First-principles data

Calculations on the (010) surface of FeB-type LaSi [Pnma] with DFT (r2SCAN) yield a surface energy σ of 0.9 J m⁻².

Calculations on a (2 2 1)-oriented surface of Ta3Al2N [P4_132, #213] with r2SCAN+rVV10 yield a surface energy σ of 2.6 J m⁻².

With r2SCAN+rVV10, we obtain for a (2 1 3)-oriented surface of PbZrO4 [I4_1/a, #88] a surface energy σ of 1.4 J m⁻².

Calculations on a (1 2 -1)-oriented surface of P4Se4 [P2_1/c, #14] with r2SCAN+rVV10 yield a surface energy σ of 0.2 J m⁻².